Computed values

HSE06 predicts that hexagonal Pd2PtSn3Y3 [P-62m, No. 189] (remark: doubtful: it includes the strain energy of another functional's geometry) has a formation energy per atom of -1.16 eV atom⁻¹.

r2SCAN predicts that the neutral Cr self-interstitial in rhombohedral BiCrF6 [R-3, No. 148] (32 atoms per supercell, pure elements as reference) (remark: doubtful) has a formation energy of 1.81 eV.